Calculated properties

cubic PbS(100) on a tetragonal AlInAs₂(001) [zincblende (100)] substrate was studied in r²SCAN+rVV10, where its W_sep equals 0.776 J m-2, its d_min (film–substrate) equals 2.78 Å and its interfacial dipole equals -0.482 eV.